Simulation summary

InAlP2 (P-4m2) with Cd on 3.12% of the In sites (3.4×10²⁰ cm⁻³) (ordered alloy, periodic array of neutral dopants, at the undoped r2SCAN lattice, no spin-orbit coupling) was studied in r2SCAN (remark: not checked against measurements), where its shift on doping of the lowest level into which the valence band edge splits equals -0.247 eV, its spectral weight of the lowest level into which the valence band edge splits equals 12 %, its shift on doping of the second-lowest level into which the valence band edge splits equals 0.070 eV and its spectral weight of the second-lowest level into which the valence band edge splits equals 88 %.
Zn-doped SiGe (F-43m, 3.7×10²⁰ cm⁻³, 1.56% of Ge sites substituted) (ordered alloy, periodic array of neutral dopants, at the undoped r2SCAN lattice, no spin-orbit coupling) was studied in LAK on r2SCAN geometries (remark: not checked against measurements), where its shift on doping of the lowest level into which the valence band edge splits equals -0.364 eV, its spectral weight of the lowest level into which the valence band edge splits equals 21 %, its shift on doping of the second-lowest level into which the valence band edge splits equals 0.189 eV and its spectral weight of the second-lowest level into which the valence band edge splits equals 78 %.
Within LAK on r2SCAN geometries, In2O3 (Ia-3) with Cl on 1.04% of the O sites (4.8×10²⁰ cm⁻³) (periodic array of neutral dopants, at the undoped r2SCAN lattice, no spin-orbit coupling) (remark: not checked against measurements) is found to have a shift on doping of the lowest level into which the valence band edge splits of -0.137 eV, a spectral weight of the lowest level into which the valence band edge splits of 11 %, a shift on doping of the second-lowest level into which the valence band edge splits of -0.003 eV and a spectral weight of the second-lowest level into which the valence band edge splits of 87 %.
Within TASK on r2SCAN geometries, SiGe (F-43m) with O on 3.12% of the Ge sites (7.3×10²⁰ cm⁻³) (ordered alloy, periodic array of neutral dopants, at the undoped r2SCAN lattice, site symmetry mm2, no spin-orbit coupling) (remark: not checked against measurements) is found to have a shift on doping of the lowest level into which the valence band edge splits of -0.258 eV, a spectral weight of the lowest level into which the valence band edge splits of 19 %, a shift on doping of the second-lowest level into which the valence band edge splits of -0.186 eV, a spectral weight of the second-lowest level into which the valence band edge splits of 29 %, a shift on doping of the third-lowest level into which the valence band edge splits of 0.033 eV and a spectral weight of the third-lowest level into which the valence band edge splits of 30 %.
Within LAK on r2SCAN geometries, Si3Ge (P-4m2) with Tl on 12.5% of the Ge sites (1.5×10²¹ cm⁻³) (ordered alloy, periodic array of neutral dopants, at the undoped r2SCAN lattice, no spin-orbit coupling) (remark: not checked against measurements) is found to have a shift on doping of the lowest level into which the valence band edge splits of -0.780 eV, a spectral weight of the lowest level into which the valence band edge splits of 18 %, a shift on doping of the second-lowest level into which the valence band edge splits of 0.381 eV and a spectral weight of the second-lowest level into which the valence band edge splits of 79 %.
Si (Fd-3m) with N on 0.463% of the Si sites (2.3×10²⁰ cm⁻³) (periodic array of neutral dopants, at the undoped r2SCAN lattice, site symmetry 3m, no spin-orbit coupling) was studied in r2SCAN (remark: not checked against measurements; another form is close in energy, and other methods may prefer it), where its shift on doping of the lowest level into which the valence band edge splits (majority spin) equals -0.022 eV, its spectral weight of the lowest level into which the valence band edge splits (majority spin) equals 64 %, its shift on doping of the second-lowest level into which the valence band edge splits (majority spin) equals 0.050 eV and its spectral weight of the second-lowest level into which the valence band edge splits (majority spin) equals 29 %.
Within LAK on r2SCAN geometries, Ge-doped AlP (F-43m, 6.25% of P sites substituted, 1.5×10²¹ cm⁻³) (periodic array of neutral dopants, at the undoped r2SCAN lattice, no spin-orbit coupling) (remark: not checked against measurements; its carriers are neither clearly free nor bound; the valence band edge is ill-defined) is found to have a shift on doping of the lowest level into which the valence band edge splits of -0.368 eV, a spectral weight of the lowest level into which the valence band edge splits of 37 %, a shift on doping of the second-lowest level into which the valence band edge splits of 0.498 eV and a spectral weight of the second-lowest level into which the valence band edge splits of 61 %.
Within r2SCAN, Cd-doped BP (F-43m, 6.25% of B sites substituted, 2.7×10²¹ cm⁻³) (periodic array of neutral dopants, at the undoped r2SCAN lattice, no spin-orbit coupling) (remark: not checked against measurements; its carriers are neither clearly free nor bound; the valence band edge is ill-defined) is found to have a shift on doping of the lowest level into which the valence band edge splits of -1.083 eV, a spectral weight of the lowest level into which the valence band edge splits of 33 %, a shift on doping of the second-lowest level into which the valence band edge splits of 0.709 eV and a spectral weight of the second-lowest level into which the valence band edge splits of 59 %.
Within HSE06 on r2SCAN geometries, 4H-SiC (space group P6₃mc) in which Be replaces 6.25% of the Si atoms (3.0×10²¹ cm⁻³) (periodic array of neutral dopants, site beside 4 C (hexagonal), at the undoped r2SCAN lattice, site symmetry 3m, no spin-orbit coupling) (remark: not checked against measurements; another form is close in energy, and other methods may prefer it; its carriers are neither clearly free nor bound; the valence band edge is ill-defined) is found to have a shift on doping of the lowest level into which the valence band edge splits of -0.229 eV, a spectral weight of the lowest level into which the valence band edge splits of 47 %, a shift on doping of the second-lowest level into which the valence band edge splits of 0.869 eV and a spectral weight of the second-lowest level into which the valence band edge splits of 50 %.
SrTiO$_{3}$ in the cubic Pm-3m structure with 1.23% of the O atoms replaced by H (6.2×10²⁰ cm⁻³) (periodic array of neutral dopants, at the undoped r2SCAN lattice, no spin-orbit coupling) was studied in TASK on r2SCAN geometries (remark: not checked against measurements), where its shift on doping of the lowest level into which the valence band edge splits equals -0.252 eV, its spectral weight of the lowest level into which the valence band edge splits equals 12 %, its shift on doping of the second-lowest level into which the valence band edge splits equals -0.018 eV and its spectral weight of the second-lowest level into which the valence band edge splits equals 84 %.
Within r2SCAN, InGaZnO$_{4}$ (R3m) containing 3.1×10²¹ cm⁻³ of Sb_Ga defects (25% of Ga sites) (crystal with Ga and Zn in separate layers, periodic array of neutral dopants, at the undoped r2SCAN lattice, site symmetry m, no spin-orbit coupling) (remark: not checked against measurements) is found to have a shift on doping of the lowest level into which the valence band edge splits of -0.143 eV, a spectral weight of the lowest level into which the valence band edge splits of 7 %, a shift on doping of the second-lowest level into which the valence band edge splits of -0.068 eV, a spectral weight of the second-lowest level into which the valence band edge splits of 36 %, a shift on doping of the third-lowest level into which the valence band edge splits of -0.002 eV and a spectral weight of the third-lowest level into which the valence band edge splits of 43 %.
In2O3 (Ia-3) with Ce on 6.25% of the In sites (1.9×10²¹ cm⁻³) (periodic array of neutral dopants, site beside 6 O, at the undoped r2SCAN lattice, site symmetry 2, no spin-orbit coupling) was studied in HSE06 on r2SCAN geometries (remark: not checked against measurements; another form is close in energy, and other methods may prefer it; dopant states pin the Fermi level, so the carrier count is an estimate), where its shift on doping of the lowest level into which the valence band edge splits (minority spin) equals -0.134 eV, its spectral weight of the lowest level into which the valence band edge splits (minority spin) equals 8 %, its shift on doping of the second-lowest level into which the valence band edge splits (minority spin) equals -0.018 eV and its spectral weight of the second-lowest level into which the valence band edge splits (minority spin) equals 84 %.
Within HSE06 on r2SCAN geometries, In$_{2}$O$_{3}$:Bi (Ia-3, 6.25% of In sites, [Bi] = 1.9×10²¹ cm⁻³) (periodic array of neutral dopants, site beside 6 O, at the undoped r2SCAN lattice, site symmetry -3, no spin-orbit coupling) (remark: not checked against measurements; another form is close in energy, and other methods may prefer it) is found to have a shift on doping of the lowest level into which the valence band edge splits of -0.094 eV, a spectral weight of the lowest level into which the valence band edge splits of 54 %, a shift on doping of the second-lowest level into which the valence band edge splits of -0.006 eV and a spectral weight of the second-lowest level into which the valence band edge splits of 40 %.
Zn2SnO4 (P4122) with Hf on 6.25% of the Zn sites (1.5×10²¹ cm⁻³) (periodic array of neutral dopants, site beside 6 O, at the undoped r2SCAN lattice, site symmetry 2, no spin-orbit coupling) was studied in HSE06 on r2SCAN geometries (remark: not checked against measurements; another form is close in energy, and other methods may prefer it), where its shift on doping of the lowest level into which the valence band edge splits equals -0.448 eV, its spectral weight of the lowest level into which the valence band edge splits equals 9 %, its shift on doping of the second-lowest level into which the valence band edge splits equals -0.101 eV, its spectral weight of the second-lowest level into which the valence band edge splits equals 47 %, its shift on doping of the third-lowest level into which the valence band edge splits equals 0.028 eV and its spectral weight of the third-lowest level into which the valence band edge splits equals 25 %.
Within LAK on r2SCAN geometries, GaAs (F-43m) with Ca on 3.12% of the Ga sites (6.9×10²⁰ cm⁻³) (periodic array of neutral dopants, at the undoped r2SCAN lattice, no spin-orbit coupling) (remark: not checked against measurements) is found to have a shift on doping of the lowest level into which the valence band edge splits of -0.541 eV, a spectral weight of the lowest level into which the valence band edge splits of 8 %, a shift on doping of the second-lowest level into which the valence band edge splits of 0.068 eV and a spectral weight of the second-lowest level into which the valence band edge splits of 90 %.
Within LAK on r2SCAN geometries, cubic In$_{2}$O$_{3}$ (space group Ia-3) in which Hf replaces 1.56% of the In atoms (4.8×10²⁰ cm⁻³) (periodic array of neutral dopants, site beside 6 O, at the undoped r2SCAN lattice, site symmetry 2, no spin-orbit coupling) (remark: not checked against measurements; another form is close in energy, and other methods may prefer it) is found to have a shift on doping of the lowest level into which the valence band edge splits of -0.156 eV, a spectral weight of the lowest level into which the valence band edge splits of 11 %, a shift on doping of the second-lowest level into which the valence band edge splits of -0.010 eV and a spectral weight of the second-lowest level into which the valence band edge splits of 86 %.
Within r2SCAN, Mn-doped ZnO (P63mc, 1.39% of Zn sites substituted, 5.9×10²⁰ cm⁻³) (periodic array of neutral dopants, at the undoped r2SCAN lattice, no spin-orbit coupling) (remark: not checked against measurements) is found to have a shift on doping of the lowest level into which the valence band edge splits (majority spin) of -0.036 eV, a spectral weight of the lowest level into which the valence band edge splits (majority spin) of 86 %, a shift on doping of the second-lowest level into which the valence band edge splits (majority spin) of 0.830 eV and a spectral weight of the second-lowest level into which the valence band edge splits (majority spin) of 9 %.
Within r2SCAN, In$_{2}$O$_{3}$:P (Ia-3, 6.25% of In sites, [P] = 1.9×10²¹ cm⁻³) (periodic array of neutral dopants, site beside 6 O, at the undoped r2SCAN lattice, site symmetry 2, no spin-orbit coupling) (remark: not checked against measurements; the host is distorted throughout the cell) is found to have a shift on doping of the lowest level into which the valence band edge splits of -0.392 eV, a spectral weight of the lowest level into which the valence band edge splits of 21 %, a shift on doping of the second-lowest level into which the valence band edge splits of -0.220 eV, a spectral weight of the second-lowest level into which the valence band edge splits of 18 %, a shift on doping of the third-lowest level into which the valence band edge splits of -0.044 eV and a spectral weight of the third-lowest level into which the valence band edge splits of 17 %.
Within r2SCAN, O-doped BAs (F-43m, 3.12% of As sites substituted, 1.1×10²¹ cm⁻³) (periodic array of neutral dopants, at the undoped r2SCAN lattice, site symmetry mm2, no spin-orbit coupling) (remark: not checked against measurements; another form is close in energy, and other methods may prefer it) is found to have a shift on doping of the lowest level into which the valence band edge splits (majority spin) of -0.200 eV, a spectral weight of the lowest level into which the valence band edge splits (majority spin) of 49 %, a shift on doping of the second-lowest level into which the valence band edge splits (majority spin) of 0.117 eV, a spectral weight of the second-lowest level into which the valence band edge splits (majority spin) of 25 %, a shift on doping of the third-lowest level into which the valence band edge splits (majority spin) of 0.756 eV and a spectral weight of the third-lowest level into which the valence band edge splits (majority spin) of 12 %.
Within TASK on r2SCAN geometries, heavily selenium-doped β-Ga$_{2}$O$_{3}$ (C2/m) with dopants occupying 5.56% of the oxygen sites (3.2×10²¹ atoms/cm³) (periodic array of neutral dopants, site beside 3 Ga (1 of them tetrahedral), at the undoped r2SCAN lattice, no spin-orbit coupling) (remark: not checked against measurements; the valence band edge is ill-defined) is found to have a shift on doping of the lowest level into which the valence band edge splits of -0.220 eV, a spectral weight of the lowest level into which the valence band edge splits of 57 %, a shift on doping of the second-lowest level into which the valence band edge splits of 1.079 eV and a spectral weight of the second-lowest level into which the valence band edge splits of 25 %.
Within TASK on r2SCAN geometries, SiC (polytype 3C, space group F-43m, dopant V, C-site dopant occupancy 3.12%, concentration 1.5×10²¹ cm⁻³) (periodic array of neutral dopants, at the undoped r2SCAN lattice, site symmetry 3m, no spin-orbit coupling) (remark: not checked against measurements; the valence band edge is ill-defined) is found to have a shift on doping of the lowest level into which the valence band edge splits (majority spin) of -0.360 eV, a spectral weight of the lowest level into which the valence band edge splits (majority spin) of 36 %, a shift on doping of the second-lowest level into which the valence band edge splits (majority spin) of -0.310 eV, a spectral weight of the second-lowest level into which the valence band edge splits (majority spin) of 26 %, a shift on doping of the third-lowest level into which the valence band edge splits (majority spin) of 0.453 eV and a spectral weight of the third-lowest level into which the valence band edge splits (majority spin) of 25 %.
Within r2SCAN, MgZnO2 (Pmc21) with Ga on 12.5% of the Zn sites (2.6×10²¹ cm⁻³) (ordered alloy, periodic array of neutral dopants, at the undoped r2SCAN lattice, no spin-orbit coupling) (remark: not checked against measurements) is found to have a shift on doping of the lowest level into which the valence band edge splits of -0.492 eV, a spectral weight of the lowest level into which the valence band edge splits of 10 %, a shift on doping of the second-lowest level into which the valence band edge splits of -0.070 eV and a spectral weight of the second-lowest level into which the valence band edge splits of 79 %.
Zr-doped GaN (P63mc, 1.39% of Ga sites substituted, 6.1×10²⁰ cm⁻³) (periodic array of neutral dopants, at the undoped r2SCAN lattice, no spin-orbit coupling) was studied in TASK on r2SCAN geometries (remark: not checked against measurements), where its shift on doping of the lowest level into which the valence band edge splits equals -0.386 eV, its spectral weight of the lowest level into which the valence band edge splits equals 8 %, its shift on doping of the second-lowest level into which the valence band edge splits equals -0.017 eV and its spectral weight of the second-lowest level into which the valence band edge splits equals 89 %.
InN (P63mc) with Sn on 1.39% of the In sites (4.5×10²⁰ cm⁻³) (periodic array of neutral dopants, at the undoped r2SCAN lattice, no spin-orbit coupling) was studied in LAK on r2SCAN geometries (remark: not checked against measurements), where its shift on doping of the lowest level into which the valence band edge splits equals -0.277 eV, its spectral weight of the lowest level into which the valence band edge splits equals 7 %, its shift on doping of the second-lowest level into which the valence band edge splits equals -0.004 eV and its spectral weight of the second-lowest level into which the valence band edge splits equals 92 %.
Tl-doped SiGe (F-43m, 3.7×10²⁰ cm⁻³, 1.56% of Si sites substituted) (ordered alloy, periodic array of neutral dopants, at the undoped r2SCAN lattice, no spin-orbit coupling) was studied in TASK on r2SCAN geometries (remark: not checked against measurements), where its shift on doping of the lowest level into which the valence band edge splits equals -0.454 eV, its spectral weight of the lowest level into which the valence band edge splits equals 18 %, its shift on doping of the second-lowest level into which the valence band edge splits equals 0.159 eV and its spectral weight of the second-lowest level into which the valence band edge splits equals 81 %.